Calculations on C1 N1 Ti2 (#59) with MS0 (remark: doubtful: it includes the strain energy of another functional's geometry) yield a ΔE_f of -1.40 eV atom⁻¹. Calculations on In4AlAs5 (R3m) with DFT (r2SCAN) yield a ΔE_f of -0.42 eV atom⁻¹. With rVV10, we obtain for B1 N1 S2 Y4 (#10) a mean density of states in a window of roughly ±0.2 eV centred on E_F of 0.201 states/eV per atom. With DFT-PBEsol, we obtain for Ca2 Ge1 N4 Si1 (#82) an elastic stiffness coefficient c13 of 99.88 GPa, an elastic stiffness coefficient c33 of 119.4 GPa, an elastic stiffness coefficient c44 of 96.32 GPa, a Poisson's ratio (Hill) of 0.286, a polycrystalline longitudinal elastic wave velocity v_l of 7.431 km/s and a transverse elastic wave velocity in the polycrystal of 4.066 km/s. With DFT (LDA), we obtain for Al2 In1 N4 Sc1 (#160) (ε_biax = +1.5% in the (0001) plane) a V/N of 10.1 Å^3/atom. With hybrid DFT (HSE06), we obtain for Cd3 Se2 Te1 (#5) (constrained to the Hg3Se2Te lattice) a computed bandgap energy of 0.71 eV. With DFT (r2SCAN), we obtain for Be1 H1 P1 Sr1 (#156) (remark: without LO-TO splitting) a highest Γ-point phonon frequency of 1471 1/cm. With PET-OMAD-S (machine-learned potential), we obtain for AlB2-type NbB2 (P6/mmm) (+0.8% biaxial strain in the (10-10) plane) an energy relative to the unstrained structure of 1.907 meV atom⁻¹ and a mean in-plane stress σ_∥ (positive = tensile) of 4.133 GPa. Calculations on HfNb3 (Fm-3m) with TPSS yield a mean density of states in a window of roughly ±0.2 eV centred on E_F of 1.649 states/eV per atom and an average Fermi velocity of 4.518 10⁵ m/s. With DFT-PBEsol, we obtain for Hf1 Nb5 Pd2 (#71) a mean density of states in a window of roughly ±0.2 eV centred on E_F of 1.015 states/eV per atom. With PET-OMat-S (machine-learned potential), we obtain for Al5 P4 Sb1 (#160) a G_VRH of 40.19 GPa, an E_VRH of 101.7 GPa, an elastic stiffness coefficient c11 of 127.5 GPa, an elastic stiffness coefficient c12 of 45.44 GPa, an elastic stiffness coefficient c13 of 38.16 GPa and an elastic stiffness coefficient c33 of 151.3 GPa. Calculations on P1 Sb1 Si1 Zn1 (#24) with DFT (LDA) yield a bulk elastic modulus of 75 GPa. With DFT-PBEsol, we obtain for Mg3BN3 (P63/m) (at 3 GPa) a min. optical phonon freq. at Γ (imag. as negative) of 242.6 1/cm, an isotropic average of the lattice thermal conductivity tensor at room temperature of 17.18 W/(m K), a phonon thermal conductivity κ_ph in the plane normal to c at room temperature of 16.87 W/(m K), a c-axis lattice thermal conductivity at room temperature of 17.81 W/(m K) and a directionally averaged lattice thermal conductivity at room temperature without isotope scattering of 17.79 W/(m K). With DFT (r2SCAN), we obtain for O6 Ru1 Sr1 Te1 (#149) (ε_[0001] = -1.6%, uniaxial) (remark: without LO-TO splitting) a highest Γ-point phonon frequency of 677 1/cm. With PET-OMat-S (machine-learned potential), we obtain for Ni4BC (P4/mmm) an elastic stiffness coefficient c44 of 27.78 GPa and a Poisson's ratio (Hill) of 0.359. Calculations on In3AsS3 (Cm) (+4.5% uniaxial strain along [001]) with hybrid DFT (HSE06) yield a V/N of 29.2 Å^3/atom. Calculations on Mo1 Ta10 W1 (#12) (ε_biax = +1.5% in the (001) plane) with PET-MAD-S 1.6 (machine-learned potential) yield a min. optical phonon freq. at Γ (imag. as negative) of 72.22 1/cm. Calculations on LaPdCuZn (R3m) with HISS yield an elastic stiffness coefficient c13 of 47.00 GPa, an elastic stiffness coefficient c33 of 109.5 GPa, an elastic stiffness coefficient c44 of 21.14 GPa, a Poisson's ratio (Hill) of 0.330, a polycrystalline longitudinal elastic wave velocity v_l of 3.853 km/s and a transverse elastic wave velocity in the polycrystal of 1.939 km/s. Calculations on Al2 Cu1 Ni1 Pt2 Ti2 (#115) (pressurized to 10 GPa) with DFT-PBEsol yield a V/N of 13.3 Å^3/atom. Calculations on ε-Fe2N-type W2C with PET-OMat-S (machine-learned potential) yield a V/N of 12.7 Å^3/atom. Calculations on Ag1 Ba1 Ga1 Pd1 (#160) with DFT (r2SCAN) yield a mean density of states in a window of roughly ±0.2 eV centred on E_F of 0.560 states/eV per atom, an average Fermi velocity of 5.465 10⁵ m/s, a polarization-averaged intraband plasma energy of 5.130 eV, an in-plane Drude plasma frequency of 6.117 eV, a ħω_p,c of 2.032 eV and an orientation-averaged ρλ product of 13.97 10⁻¹⁶ Ω m². Calculations on Sc3PdAg2 (P4/mmm) with DFT-PBEsol yield an elastic stiffness coefficient c33 of 125.0 GPa, an elastic stiffness coefficient c44 of 45.23 GPa, a polarization-averaged intraband plasma energy of 5.077 eV, an in-plane Drude plasma frequency of 5.335 eV, a ħω_p,c of 4.517 eV and an orientation-averaged ρλ product of 9.683 10⁻¹⁶ Ω m². Calculations on In1 N3 Sc2 (#139) (+2.25% (001) biaxial strain, out-of-plane dimension fixed) with DFT (LDA) yield an energy relative to the unstrained structure of 16.31 meV atom⁻¹ and a mean in-plane stress σ_∥ (positive = tensile) of 10.14 GPa. With DFT (LDA), we obtain for MgGa2O4 (Cmcm) (remark: doubtful) a directionally averaged hole effective mass (harmonic mean) of 1.540 m_e. Calculations on C2 Mo1 Si1 W2 (#38) with optPBE-vdW (remark: doubtful: it includes the strain energy of another functional's geometry) yield a ΔE_f of -0.01 eV atom⁻¹. Calculations on wurtzite-kesterite Ag2ZnSiS4 (ε_[001] = -1%, uniaxial) with hybrid DFT (HSE06) yield a computed smallest direct gap of 3.057 eV, an energy relative to the unstrained structure of 0.381 meV atom⁻¹ and an applied uniaxial stress (σ > 0 for tension) of -0.566 GPa. Measurements on unstrained Ag2ZnSiS4 (monoclinic, Pc) find a band gap of 3.28 eV (direct). Calculations on Ge1 Li2 Ra1 Se4 (#121) (+1.6% (001) biaxial strain, out-of-plane dimension fixed) with B3PW91 yield a computed smallest direct gap of 2.862 eV, an energy relative to the unstrained structure of 3.329 meV atom⁻¹ and a mean in-plane stress σ_∥ (positive = tensile) of 1.247 GPa. Calculations on Be1 Mg3 S1 Te3 (#8) with DFT-PBEsol yield a directionally averaged hole effective mass (harmonic mean) of 0.406 m_e, a G_VRH of 16.71 GPa, an E_VRH of 44.66 GPa, a largest normal-mode wavenumber at the simulation cell's Brillouin-zone center of 447.9 1/cm, a mixing energy relative to BeMg3Te4 and BeMg3S4 in the Cm structure of -0.439 meV atom⁻¹ and a Poisson's ratio (Hill) of 0.337. With AM05, we obtain for Ge1 In1 Pt5 (#123) a V/N of 16.0 Å^3/atom. Calculations on C1 Hf2 S1 (#166) with WC yield a mean density of states in a window of roughly ±0.2 eV centred on E_F of 0.321 states/eV per atom and an average Fermi velocity of 4.211 10⁵ m/s. Calculations on F6 Mg1 Ti1 (#148) with DFT (LDA) yield a V/N of 12.6 Å^3/atom. With DFT (r2SCAN), we obtain for SrAgGe3 (I4mm) a ρ_0 × λ (∥ c) of 98.85 10⁻¹⁶ Ω m².